* ZrPt2S2Se4 [Cm], free-standing 2D crystal, 1-layer: rVV10 (remark: doubtful) conduction band minimum below the vacuum level 5.00 eV